First-principles data

* ruthenium metal (Ru) (P63/mmc), cleavage through a sheet of Co on Ru sites in the (0001) plane, 1 Co per 3 primitive in-plane unit cells (planar density 5.26 × 10¹⁴ cm⁻²), electrically neutral cell, fracture plane between layers initially 2.13 Å apart: r2SCAN largest atomic magnetic moment (at a rigid opening of 0.25 Å) 1.89 μB, largest atomic magnetic moment (at a rigid opening of 0.45 Å) 1.97 μB, largest atomic magnetic moment (at a rigid opening of 0.55 Å) 1.99 μB, largest atomic magnetic moment (at a rigid opening of 0.65 Å) 2.00 μB, largest atomic magnetic moment (at a rigid opening of 0.9 Å) 2.02 μB, largest atomic magnetic moment (at a rigid opening of 1.4 Å) 2.06 μB
* hydroxylated α-cristobalite SiO2(101) (single silanols, 4.9 OH/nm²), band of the O-H stretch of weakly hydrogen-bonded OH bonded to B (one mode per cell) at the reacting site before the step B-O-H* + Hf(NMe2)4 → B-O-Hf(NMe2)3* + HNMe2 (earlier: BCl3 binds at O-H and loses Cl as HCl, then H2O replaces the grafted group's Cl with OH, releasing HCl (twice)), 1.6 nm² supercell: PBEsol mean length of the stretching bonds 0.980 Å
* aqueous cleavage of the Si-O bond of Si(OH)3-OB(OH)3⁻ (a cluster model of borosilicate glass) by H3PO4 with H3O⁺, extra explicit H2O: 3, etchant: 1 mol/L, preassociated, mechanism: associative: ωB97M-V/C-PCM//B3LYP-D4 (remark: this method missed its lab check) Gibbs energy of the product complex relative to the separated reactants (25 °C) -46.6 kJ/mol
* one F atom on free-standing monolayer 1H-WSe2 with one Se vacancy in the upper face, where it lands from above: rev-vdW-DF2 on r2SCAN+rVV10 geometries net spin moment 1 μB
* HfO2 with the monoclinic P21/c structure and dual cation substitution by Sr (6.25%) and W (6.25%), zero external stress, random alloy modelled by one Hf28Sr2W2O64 SQS: r2SCAN+rVV10 (remark: not checked against measurements) shortest edge of the pseudocubic cell 5.116 Å, middle edge of the pseudocubic cell 5.214 Å, longest edge of the pseudocubic cell 5.265 Å
* monoclinic ZrO2 (P21/c), N on O's site next to N on O's site, charge +1, spin 1/2, on the O site with 3 Zr at a mean 2.09 Å and the O site with 3 Zr at a mean 2.09 Å, about C1 symmetry, nucleus: N with 1 N at 1.35 Å and 2 Zr at 2.11 to 2.21 Å, part of the defect and with the most spin: HSE06 principal ¹⁴N hyperfine value (smallest in size) -4.77 MHz, principal ¹⁴N hyperfine value (middle in size) -6.81 MHz, principal ¹⁴N hyperfine value (largest in size) 81.4 MHz, core-polarization part of the isotropic ¹⁴N hyperfine coupling -29.3 MHz
* zinc-blende gallium(III) phosphide, Ir at the Ga position (IrGa), lowest-energy structure taken separately for each charge: HSE06 (remark: the spin is unsure; not checked against measurements) change in formation energy at a hydrostatic volume change of -1.5% (charge -1, Fermi level at the valence band top) -26 meV, change in formation energy at a hydrostatic volume change of +1.5% (charge -1, Fermi level at the valence band top) 25 meV, change in formation energy at -2% biaxial strain in the (001) plane in the most favourable orientation (charge -1, Fermi level at the valence band top) -127 meV, change in formation energy at +2% biaxial strain in the (001) plane in the most favourable orientation (charge -1, Fermi level at the valence band top) -103 meV, change in formation energy at -1% strain under uniaxial stress along [110] in the most favourable orientation (charge -1, Fermi level at the valence band top) -70 meV, change in formation energy at +1% strain under uniaxial stress along [110] in the most favourable orientation (charge -1, Fermi level at the valence band top) -25 meV
* non-crystalline In–Ga–Zn oxide with [In]:[Ga]:[Zn] = 2:1:3, mean spectrum of 8 random O atoms, defect-free, melt-quenched sample 3, broadened by 1 eV, energy scale aligned to the experimental peak of ZnO: r2SCAN with half a core hole (remark: such values missed their lab check; a learned potential made the glass) onset of the O K-edge absorption (where the cross-section reaches 0.25 Mb) 532.09 eV, centroid of the O K-edge absorption (over 528 to 548 eV) 538.85 eV, peak energy of the O K-edge absorption (1st of 2 peaks) 535.1 eV, peak energy of the O K-edge absorption (2nd of 2 peaks) 537.8 eV
* first transition state in the aqueous cleavage of the Si-O bond of Si(OH)2-O in the ring Si(OH)2O(SiH2O) (a cluster model of strained SiO2) by H2PO4⁻, 3 further explicit waters, etchant at 1 mol/L, associative path; at this point: Si-O forms: ωB97M-V/SMD//B3LYP-D4 Si-O Wiberg bond order (bond to the leaving group) 0.65, intrinsic atomic orbital charge on the central Si 1.91 e, intrinsic atomic orbital charge on the leaving O -1.05 e, Si-O Wiberg bond order (forming bond) 0.09
* Si2N2O (Cmc21), N on O's site next to N on O's site, charge -1, spin 1/2, about Cs symmetry, nucleus: N with 3 Si at 1.72 to 1.73 Å, 2.65 Å from the atom with the most spin, mean of 2 alike: DD-PBE0 on HSE06 geometries (remark: this charge is never the stable one) isotropic ¹⁴N hyperfine coupling a 8.88 MHz, axial ¹⁴N hyperfine coupling b (A∥ = a + 2b) 2.68 MHz, quadrupole coupling eQVzz/h of ¹⁴N -1.99 MHz, net spin on the atom (in its Voronoi cell) 0.045 electrons
* clean Si0.5Ge0.5(100)-p(2×2) with buckled dimers, N atom (bonded to 2 C and Hf; one of 2 alike) of intact adsorbed HfCp(NMe2)3, surface coverage 0.82 nm⁻²: HSE06 ΔSCF on r2SCAN+rVV10 geometries (remark: not checked against measurements; one random arrangement of the alloy; partly dissociated, with a bond stretched by over 18%; at best metastable, as a reacted form is lower) core-level N 1s binding-energy shift (relative to N bonded to 2 C and Hf in gaseous HfCp(NMe2)3, a mean over 3 such atoms) -0.33 eV
* Ta4N3 (I4/mmm), Ag at the Ta position (AgTa), B1-derived structure with ordered vacancies, energetically preferred inequivalent site: PBEsol on r2SCAN geometries (remark: not checked against measurements) solution energy (against bulk Ag and bulk Ta) 3.11 eV
* monoclinic (P21/c) Hf0.75Zr0.25O2 with Si on 3.12% of the cation sites, stress-free, one quasi-random Hf23Zr8SiO64 cell: HSE06 (remark: not checked against measurements) computed band gap (counting any defect levels) 5.6 eV
* 4H-SiC (P63mc), Nb on Si's site, 4H polytype, charge 0, spin 1/2, on the quasi-cubic site of Si, about C1 symmetry, nucleus: Nb with 4 C at 2.02 to 2.12 Å, part of the defect and with the most spin: HSE06 (remark: transition-metal guests' couplings missed their lab check; not fully relaxed; much of the isotropic part may be the PAW potential's error; the PAW potential put a test molecule's isotropic part far off; the orbital term is left out, and may be large) isotropic ⁹³Nb hyperfine coupling a -134 MHz
* the reaction HCOOH* → CHOH* + O* on Ir(211) precovered with 1.6 (Cp) per nm², 1.82 nm² cell: harmonic transition-state theory on r2SCAN+rVV10//rev-vdW-DF2 (remark: the same calculation in rev-vdW-DF2 missed its lab check on clean surfaces' barriers) log10 of the forward rate constant in s⁻¹ (200 °C) 5.2, log10 of the forward rate constant in s⁻¹ (300 °C) 6.4, log10 of the forward rate constant in s⁻¹ (400 °C) 7.3, log10 of the backward rate constant in s⁻¹ (300 °C, per site at unit coverages) 0.6
* hexagonal La2O3 (P-3m1), C on O's site, net spin 1 μB at charge +5 and 0 μB at charge +4, in a metastable form at charge +5: r2SCAN (remark: it has rearranged away from the named sites; one charge is never the lowest (negative U); an unsure charge correction; one charge would lose its carrier to a band; the host itself traps this carrier about as well; this method missed its lab check) transition level above valence band (+5/+4) -0.02 eV, transition level below conduction band (+5/+4) 4.24 eV
* second intermediate species formed as HF splits the silicon–nitrogen bond of SiF3-N(CH3)SiH3 (a cluster mimicking SiCN) in aqueous solution, 3 further explicit waters, etchant at 1 mol/L, associative path; at this point: adduct: B3LYP-D4/C-PCM Si-N distance (bond to the leaving group) 1.926 Å
* HZO (HfZrO4) (Pc), Sr at the Hf position (SrHf), total magnetic moment 0 μB for q = 0 and 1 μB for q = -1: HSE06 (remark: one charge is never the lowest (negative U)) transition level above valence band (0/-1) 1.38 eV, transition level below conduction band (0/-1) 4.24 eV
* 2H-phase WS2 (P63/mmc) with 4.17% Ti-for-W substitution (dopant concentration 7.7×10²⁰ cm⁻³), layered bulk, neutral dopants in a periodic supercell, undoped r2SCAN+rVV10 lattice parameters, without SOC: LAK on r2SCAN+rVV10 geometries (remark: not checked against measurements; its carriers just fill a band of the ordered array, and might be free in a random alloy) computed change in the band gap on doping (between the host-like band edges) -0.110 eV
* otherwise clean AlN(10-10), reaction SiH2Cl2(g) + NH2* → NH(SiH2Cl)* + HCl(g) (exchange with a surface group; the two bonds swap partners) at a surface Al atom, a neighbouring N bears H, 1.23 nm² cell: r2SCAN+rVV10 (remark: not checked against measurements; no saddle was found; the reference surface relaxed to a lower form; the surface rearranged as it relaxed) activation barrier (from the adsorbed state) 3.23 eV
* InN (P63mc) with S on 6.25% of the N sites (2.0×10²¹ cm⁻³), periodic array of neutral dopants, at the undoped r2SCAN lattice, no spin-orbit coupling: HSE06 on r2SCAN geometries (remark: this method missed its lab check) Fermi level above the valence band edge 2.688 eV, rise of the absorption edge 2.308 eV, optical effective mass of the electrons 0.516 m_e, unscreened plasma energy 2.32 eV
* pentamolybdenum trisilicide (Mo5Si3) (I4/mcm), structure type W5Si3, shear plane (110), shear direction [1-11], other σij = 0: r2SCAN shear modulus (at small strain) 135 GPa
* the gas-phase protolysis BCl3 + HBr → BBrCl2 + HCl: ωB97M-V//ωB97X-D3(BJ) Eckart tunneling factor at the highest transition state (100 °C) 1.8, Eckart tunneling factor at the highest transition state (200 °C) 1.4, Eckart tunneling factor at the highest transition state (300 °C) 1.3, Eckart tunneling factor at the highest transition state (400 °C) 1.2
* (10-14) surface of FeCl2, reaction Fe* + 2 Cl* + CH3CN(g) → Fe vacancy + FeCl2(CH3CN)(g) at a top Fe atom (originally bonded to 5 Cl), surface unit cell of 1.50 nm²: HSE06-D3(BJ)//r2SCAN+rVV10 (remark: not checked against measurements; includes a rearrangement of the surface; the vacancy's form may be peculiar to r2SCAN+rVV10) overall reaction energy per atom removed 2.58 eV